DFT results

Calculations on As4Ga3In4Sb3 (R3m, #160) with vdW-DF-C09 (remark: doubtful: it includes the strain energy of another functional's geometry) yield a formation energy from the elements of -0.12 eV/atom.

With LDA, we obtain for ordered Hf0.5Zr0.5Rh2 (F-43m, #216) a formation energy from the elements of -0.62 eV/atom.

Calculations on BaTe4Tl2 (P4/nbm, #125) with PBEsol yield a formation energy from the elements of -0.55 eV/atom.

Calculations on Rb2KTlI4 (P2/m) with MACE-MPA-0 (machine-learned potential) yield a formation energy from the elements of -1.42 eV/atom.